We ran optB86b-vdW on r2SCAN geometries on Au solute in cubic NiAl in No. 221 (element-rich limits at μ$_{i}$ = μ$_{i}$(pure element) or where a vacancy formation energy reaches zero, other compounds neglected) (remark: the same calculation in r2SCAN missed its lab check; this route is in doubt) and found that its equilibrium activation energy of diffusion by Ni vacancies, from its most stable site (Ni-rich) is 4.55 eV and its equilibrium activation energy of diffusion by Ni vacancies, from its most stable site (Al-rich) is 2.39 eV. When the reaction In* + Al(CH3)3(g) → [1 Al in In's place]* + In(CH3)3(g) at a top In atom (originally bonded to 5 O) on bare bixbyite In2O3(111) (1.78 nm² cell) is calculated with RPBE//r2SCAN+rVV10 (remark: not checked against measurements), the reaction energy of the conversion is -1.77 eV. When a self-supporting film (orientation (110), thickness 0.64 nm) of cubic IrAl in No. 221 (3 atomic layers thick, top surface covered by an ordered fluorine overlayer at 7.9 atoms nm⁻², T = 300 K, current ∥ [001]) is calculated with PBEsol + non-self-consistent spin-orbit coupling on rescaled r2SCAN geometries (remark: not checked against measurements), the ballistic conductance per width (Fermi level shifted by -0.2 eV) is 6.15 G₀/nm, the ballistic conductance per width (Fermi level shifted by -0.1 eV) is 6.77 G₀/nm, the ballistic conductance per width (Fermi level shifted by +0.1 eV) is 6.47 G₀/nm and the ballistic conductance per width (Fermi level shifted by +0.2 eV) is 6.28 G₀/nm. When the reaction HBr(g) → HBr(surface, split or whole) on initially clean amorphous InGaZnO$_{4}$ after adsorption of 3.4 HBr/nm² (1.16 nm² slab cell) is calculated with HSE06//r2SCAN+rVV10 (remark: not checked against measurements; a rebuilt layer, which a real surface needn't reach; one patch of a glass that a learned potential made), the mean reaction energy (from zero up to this coverage) is -2.24 eV and the mean reaction energy (from 1.7 per nm² up to this coverage) is -2.13 eV. When the reaction MoOCl4* + H* → MoOCl3* + HCl* on Mo(110) precovered with 10.7 H per nm² (1.12 nm² cell) is calculated with harmonic transition-state theory on r2SCAN+rVV10//rev-vdW-DF2 (remark: the same calculation in rev-vdW-DF2 missed its lab check on clean surfaces' barriers; an adsorbed state may be short-lived; it may split as it lands; the layer rearranges into a higher form than its reference, and a lower one may exist; only an estimate, as no saddle converged; may be too fast, as any rise to the separated fragments isn't counted), the log10 of the forward rate constant in s⁻¹ (200 °C, per site at unit coverages) is -8.8, the log10 of the forward rate constant in s⁻¹ (300 °C, per site at unit coverages) is -4.6 and the log10 of the forward rate constant in s⁻¹ (400 °C, per site at unit coverages) is -1.6. We ran B2GP-PLYP-D3(BJ)//ωB97X-D3(BJ) on gaseous ReF4⁻ (triplet, anion of: rhenium tetrafluoride) (remark: a ground state's spin is unsure) and found that its electronic energy of the quintet relative to the triplet is -0.02 eV. When a Ga atom (with a share of the trapped electrons; neighbours O at 1.89, 1.94 and 1.95 Å; nearest metal Ga at 2.37 Å; 3.26 Å from the defect) at interstitial H (charge -1; as a hydroxyl; nearest metals Ga at 2.4 Å, Ga at 2.7 Å, Ga at 2.8 Å, Ga at 2.9 Å and Ga at 3.1 Å) in Ga$_{2}$O$_{3}$ in the amorphous state is calculated with r2SCAN (remark: a learned potential made the glass; metals trap two of the electrons, and in HSE06 such forms are almost never as stable as charge +1), the gain of s electrons in the atom's sphere (relative to the same atom without the defect) is 0.11. We ran PBE0-D3(BJ)/SMD//B3LYP-D4 on the aqueous cleavage of the Si-H bond of Si(OH)2F-H by HF2⁻ (3 further explicit waters, etchant at 1 mol/L, associative path) (remark: this method missed its lab check) and found that its Gibbs energy of the reactant complex relative to the separated reactants (25 °C) is 1.9 kJ/mol, its Gibbs energy of the first transition state relative to the separated reactants (Si-F forms, 25 °C) is 24.6 kJ/mol, its Gibbs energy of the intermediate relative to the separated reactants (adduct, 25 °C) is 6.1 kJ/mol, its Gibbs energy of the second transition state relative to the separated reactants (Si-H breaks and H transfer, 25 °C) is 51.9 kJ/mol and its Gibbs energy of the product complex relative to the separated reactants (25 °C) is -84.1 kJ/mol. We ran transition-state theory on r2SCAN+rVV10 on the reaction RuO4 → RuO3* + O* at a full inhibitor layer of butylphosphonic acid (bound by BuPO3H2 → PC4H10O3* + ½ H2; 5.4 per nm²), less one molecule per cell, on clean Cu(111) surface (at a gas pressure of 10 Pa, in a 1.48 nm² simulation cell) (remark: not checked against measurements; from a constrained structure, not a true saddle; the inhibitors move aside, over an unknown barrier; the reference layer relaxed to a lower form; the top may be a constrained point on the way into the layer; with estimated vibrations) and found that its log10 of the reverse rate constant in s⁻¹ (250 °C) is -1.3. We ran CCSD(T)//ωB97X-D3(BJ) on the gas-phase dissociative ionization e⁻ + SbHMe → SbH + CH3⁺ + 2 e⁻ (remark: not checked against measurements) and found that its thermochemical threshold energy at 0 K is 11.95 eV. When an (010)-oriented 180° domain boundary in polar orthorhombic ZrO$_{2}$, space group Pca2_1 (with the tetragonal pattern kept and the polar layers in register) is calculated with LDA on r2SCAN+rVV10 geometries (remark: not checked against measurements), the wall energy is 363.1 mJ/m² and the barrier for the whole wall to move one step (with oxygen crossing the cation plane) is 477.3 mJ/m². We ran HSE06-D3(BJ)//r2SCAN+rVV10 on the reaction I* + H* → HI(g) (recombinative desorption) at two bonded surface atoms (Ge-I and Ge-H) on otherwise H-passivated Si(110) surface (in-plane supercell area 1.25 nm²) (remark: r2SCAN+rVV10 missed its lab check on barriers) and found that its activation barrier is 2.05 eV, its reverse barrier (from the adsorbed products) is 0.03 eV and its overall barrier (largest rise from any state to a later one, desorption included) is 2.56 eV. We ran DD-RSH-CAM on a K$_{Al}$ center in monoclinic InAl$_{7}$N$_{8}$ in No. 8 (ordered alloy, Wyckoff position 2a, coordinated by 4 N at an average distance of 1.91 Å) (remark: a lower state may be missing) and found that its emission width at 300 K (electron capture at charge -1) is 0.61 eV. We ran HISS on a Va$_{N}$-Si$_{N}$ pair in beta-Si$_{3}$N$_{4}$ (on N bonded to 3 Si at 1.73 Å on average and N bonded to 3 Si at 1.74 Å on average, magnetization 1 μB per cell at charge +3 and 0 μB per cell at charge +2) (remark: the pair isn't bound at some charges; such values missed their lab check) and found that its emission width at 0 K (electron capture at charge +3) is 0.56 eV. We ran binary-encounter-Bethe (BEB) theory on Hartree-Fock orbitals with an ωB97M-V threshold on gaseous ScCl3(AsH3) (name: (arsine)trichloroscandium) (remark: not checked against measurements; Hartree-Fock's electronic state may differ from DFT's) and found that its peak total electron-impact ionization cross section is 17.2 Å² and its electron energy at the peak of the ionization cross section is 68 eV. We ran optB88-vdW//rev-vdW-DF2 on the decomposition of N$_{2}$H$_{4}$* into NH$_{2}$NH* and H* over Ir(111) with MeCp preadsorbed at 1.9 × 10¹⁴ cm⁻² (slab cell with a surface area of 1.61 nm²) (remark: the same calculation in rev-vdW-DF2 missed its lab check on clean surfaces' barriers) and found that its activation barrier from the adsorbed reactant is 0.79 eV and its reverse activation barrier from the separately adsorbed products is 0.94 eV. We ran r2SCAN+rVV10 with PBEsol's Born charges and ε∞ on rutile TiO2 with 2 Al for Ti and 1 O vacancy in 16 formula units (lowest arrangement found, (101) film clamped to the lattice of RuO2, space group P1, the ideal rutile cell's axes, single domain at 0 K and fixed strain) (remark: this method missed its lab check; the rutile cell can't hold a distortion that may lower it; for one orientation of the dopants; the cell is polar, so this may be a frozen ferroelectric's response; undoped rutile TiO2 comes out much too soft) and found that its permittivity between fields of ±1 MV/cm (normal to the film) is 174, its polarization induced by 1 MV/cm (normal to the film, in the stiffer sense) is 14.58 μC/cm² and its energy density stored at 1 MV/cm (normal to the film, in the stiffer sense) is 5.88 J/cm³. We ran r2SCAN+rVV10 on the band of the torsion of OH bonded to Si (mixed with the bend of OH bonded to Hf; one mode per cell) at the reacting site after the step Hf-O-H* + SiH3(NiPr2) → Hf-O-SiH3* + HNiPr2 (earlier: HfCl4 binds at O-H and loses Cl as HCl, then H2O replaces the grafted group's Cl with OH, releasing HCl (three times)) on (101) surface of α-cristobalite SiO$_{2}$ with 4.9 Q³ silanols/nm² (1.6 nm² per periodic cell) (remark: not checked against measurements; the product may have lower forms) and found that its infrared intensity (per cell, field normal to the surface) is 0.0 km/mol. We ran r2SCAN on a Ga atom (neighbours O at 1.89, 1.91 and 2.02 Å; H at 1.79 Å; nearest metal In at 2.79 Å; 1.54 Å from the defect) at an O vacancy holding one H (charge -1; as H on metal; the missing O was bonded to 2 In and 1 Ga; nearest metals Ga at 1.5 Å, In at 2.0 Å, In at 2.4 Å, Ga at 3.0 Å and Ga at 3.4 Å) in a-InGaO (In:Ga = 1:2) (remark: not checked against measurements; a learned potential made the glass; metals trap two of the electrons, and in HSE06 such forms are almost never as stable as charge +1; without the cell's charged background, about 0.2 eV higher per unit of positive charge; with the core hole its sign may differ) and found that its initial-state Ga 1s binding-energy shift (relative to its element's mean in the defect-free film) is 0.13 eV and its initial-state Ga 1s binding-energy shift (relative to the same atom without the defect) is 0.20 eV. We ran transition-state theory on PBE0-D3(BJ) on the gas-phase reaction Si(NMe2)3(OEt) → SiH(NMe2)3 + MeCHO (remark: not checked against measurements) and found that its log10 of the high-pressure rate constant in s⁻¹ (200 °C) is -19.1, its log10 of the high-pressure rate constant in s⁻¹ (300 °C) is -13.5 and its log10 of the high-pressure rate constant in s⁻¹ (400 °C) is -9.5. We ran r2SCAN on interstitial H near the interface of amorphous Al2O3 on β-Ga2O3(-201) (0.0 Å into the β-Ga2O3 from interface 2, bonded to 1 O at charge +1, bonded to 1 Ga at charge -1) (remark: one site in one model; a metastable level in HSE06; the H stays a proton, with its electrons on the stack's own atoms; its depth differs with its charge; the same calculation in HSE06 missed its lab check) and found that its transition level above valence band of β-Ga2O3 (0/-1) is 1.99 eV. When an O atom (bonded to N, and to Si of the surface) of intact adsorbed NO on clean Si-Co-Si trilayer-terminated CoSi$_{2}$(111) (surface concentration Γ = 0.91 nm⁻²) is calculated with RPBE ΔSCF on r2SCAN+rVV10 geometries (remark: not checked against measurements), the core-level O 1s binding-energy shift (relative to O bonded to 2 H in gaseous H2O, after adding the adsorbate-free surface's work function) is -3.67 eV. We ran r2SCAN on an unrelaxed geometry taken from a crystal on gaseous Ni(C12H28NP2Te)2 (C12H28NP2Te has SMILES CC(C)P(N=P([Te-])(C(C)C)C(C)C)C(C)C) (from the crystal with space group P-1, 1 formula unit per primitive cell) and found that its energy of the S = 1 state relative to the S = 0 state is 122 kJ/mol. When a polar o-phase (Pca21) HfO$_{2}$ (001) film with 4 layers of metal ions and vacuum on both sides (polarization along c, per 26 Å² cell: 2 H$_{2}$O on each side, 1 H⁺ removed from the positive side and added to the negative side) is calculated with r2SCAN+rVV10 (remark: not checked against measurements; sensitive to the arrangement of H; the k-mesh can miss a band edge), the electron affinity (from the bulk band edge, polarization's positive face) is 1.08 eV and the electron affinity (from the bulk band edge, polarization's negative face) is 0.52 eV.